compound & space group & case & method & calculated band gap [eV] & experiment \\
\hline
Ta3Rh & Pm-3n, cubic & - & PBEsol+DMFT & 0.00 & band gap 0 eV (A15, a metal, no gap) \\
CuAu-ordered GaAlAs2 & P-4m2, tetragonal & -2.25% biaxial strain in the (100) plane, other dimensions held & DD-r2SCANH & 1.86 & - \\
Cs2PdTe2 & Immm, orthorhombic & - & DD-r2SCANH & 1.55 & - \\
Sc6Co4NiPd & I4/mmm, tetragonal & - & HSE12 & 0.00 & - \\